B-doped Si3Ge (P-4m2, 2.08% of Ge sites substituted, 2.5×10²⁰ cm⁻³), ordered alloy, periodically repeated neutral dopants, lattice constants fixed at the undoped r2SCAN values, no SOC / TASK on r2SCAN geometries (remark: the same calculation in HSE06 missed its lab check) / calculated dopant-induced band-gap change ΔEg between host-derived band edges: -0.002 eV
C2/m β-Ga2O3 with 8.33% Nb-for-Ga substitution (3.2×10²¹ dopants per cm³), neutral impurity under periodic boundary conditions, site surrounded by 6 O, site-symmetry group m (Cs), cell held at the undoped r2SCAN lattice, without spin-orbit coupling / LAK on r2SCAN geometries (remark: the same calculation in HSE06 missed its lab check; dopant states pin the Fermi level, so the carrier count is an estimate) / calculated dopant-induced band-gap change ΔEg between host-derived band edges: 0.361 eV
Bi-doped 3C-SiC (F-43m) with 3.7% of the Si sites substituted (1.8×10²¹ cm⁻³), periodically repeated neutral dopants, lattice constants fixed at the undoped r2SCAN values, no SOC / HSE06 on r2SCAN geometries (remark: this method missed its lab check) / calculated dopant-induced band-gap change ΔEg between host-derived band edges: -0.070 eV
P63mc ZnO containing 2.6×10²¹ cm⁻³ of Mo_Zn substitutional defects (6.25% of Zn sites), periodically repeated neutral dopants, lattice constants fixed at the undoped r2SCAN values, no SOC / LAK on r2SCAN geometries (remark: the same calculation in HSE06 missed its lab check) / calculated dopant-induced band-gap change ΔEg between host-derived band edges: 0.026 eV
Te-doped 3C-SiC (F-43m) with 3.12% of the C sites substituted (1.5×10²¹ cm⁻³), periodically repeated neutral dopants, lattice constants fixed at the undoped r2SCAN values, no SOC / HSE06 on r2SCAN geometries (remark: this method missed its lab check) / calculated dopant-induced band-gap change ΔEg between host-derived band edges: -0.341 eV
C2/m β-Ga2O3 with 8.33% Tl-for-Ga substitution (3.2×10²¹ dopants per cm³), neutral impurity under periodic boundary conditions, site surrounded by 6 O, site-symmetry group m (Cs), cell held at the undoped r2SCAN lattice, without spin-orbit coupling / HSE06 on r2SCAN geometries (remark: this method missed its lab check) / calculated dopant-induced band-gap change ΔEg between host-derived band edges: -0.326 eV
P-substituted Si3Ge (P-4m2 host, 2.08% P occupancy of the Ge sites, 2.5×10²⁰ dopants per cm³), ordered alloy, periodically repeated neutral dopants, lattice constants fixed at the undoped r2SCAN values, no SOC / DFT-r2SCAN (remark: the same calculation in HSE06 missed its lab check) / calculated dopant-induced band-gap change ΔEg between host-derived band edges: -0.021 eV
As-doped 3C-SiC (F-43m) with 3.7% of the C sites substituted (1.8×10²¹ cm⁻³), periodically repeated neutral dopants, lattice constants fixed at the undoped r2SCAN values, no SOC / HSE06 on r2SCAN geometries (remark: this method missed its lab check) / calculated dopant-induced band-gap change ΔEg between host-derived band edges: -0.345 eV